formula & system & theory & remark & result \\
\hline
gaseous Ni(C2H4)(CO) & name: carbonyl(ethylene)nickel & ωB97X-D3(BJ) & - & vibrational zero-point energy 1.671 eV \\
gaseous W(O)Me⁻ & triplet, anion of: methyloxotungsten & ωB97X-D3(BJ) & - & vibrational zero-point energy 0.972 eV; lowest harmonic vibrational frequency 90 cm-1; ω$_{max}$ (harmonic) 3110 cm-1 \\
gaseous Ir(O2CH)2 & name: bis(formato)iridium & ωB97X-D3(BJ) & - & vibrational zero-point energy 1.339 eV \\
gaseous HfCl4(AsH3) & name: (arsine)tetrachlorohafnium & ωB97X-D3(BJ) & - & vibrational zero-point energy 0.813 eV \\
gaseous ZrCl3(NHtBu)⁺ & doublet, cation of: (tert-butylamido)trichlorozirconium & ωB97X-D3(BJ) & - & vibrational zero-point energy 3.845 eV \\
gaseous GeHMe2Cl⁺ & doublet, cation of: chlorodimethylgermane & ωB97X-D3(BJ) & - & vibrational zero-point energy 2.189 eV \\
gaseous SiF2⁺ & doublet, cation of: silicon difluoride & ωB97X-D3(BJ) & - & vibrational zero-point energy 0.146 eV \\
gaseous RhCl3 & name: rhodium trichloride & ωB97X-D3(BJ) & a ground state's spin is unsure & vibrational zero-point energy 0.100 eV \\
gaseous InF3(C2H4) & name: (ethylene)trifluoroindium & ωB97X-D3(BJ) & - & vibrational zero-point energy 1.597 eV \\
gaseous SnH3(OSiMe3)⁺ & doublet, cation of: trihydrido(trimethylsiloxo)tin & ωB97X-D3(BJ) & - & vibrational zero-point energy 3.648 eV \\
gaseous SiCpH3 & name: (cyclopentadienyl)silane & ωB97X-D3(BJ) & - & vibrational zero-point energy 2.981 eV \\
gaseous MnOCl⁺ & sextet, rearranged, cation of: chlorooxomanganese & ωB97X-D3(BJ) & a ground state's spin is unsure & vibrational zero-point energy 0.098 eV \\